Computed values

crystal	method	remark	result	lab value
amorphous SiO2/largely crystalline HfO2 with a layer of Sm oxide at 3.6×10¹⁴ cations/cm²	DFT-r2SCAN	a learned potential made the glass; this method failed its lab check	ΔVth -0.344 V; thickness gain 1.385 angstrom; energy per cation relative to the crystalline oxide -0.278 eV	-
Al (111)/GaSb (110) interface	r2SCAN+rVV10 with HSE06 band edges	this method failed a lab check: a barrier's change between two metals on one substrate	n-type SBH 0.45 eV; p-type SBH 0.16 eV	Al on GaSb: Schottky barrier for electrons 0.6 eV (300 K, n-type, highest reported value)